Calculations on Ru on Nb's site at the top of the slip by 1/2[1-11] on (110) in Nb in Im-3m with PBEsol on r2SCAN geometries (remark: not checked against measurements) yield an E_seg at the site nearest the fault plane, negative for binding of 0.309 eV and a ΔE_seg (most favorable site near the fault, negative = segregation favored) of 0.019 eV.